DFT results

When CaAg3Zn2 in Cmmm is calculated with PET-OMAD-S (machine-learned potential), the bulk modulus is 78 GPa.

We ran DFT-r2SCAN on orthorhombic TiCoIrAl in Pmmm, #47 and found that its total magnetic moment per atom is 0.25 Bohr magnetons per atom.

We ran vdW-DF2 on KSrP in F-43m (remark: without LO-TO splitting) and found that its highest optical phonon frequency at Γ is 184 cm^-1.

We ran DFT-HSE06 on trigonal InAl3SbAs3 in P3m1, #156 ((10-10) biaxial strain, ε = +1.5%) and found that its V/N is 26.3 Å^3/atom.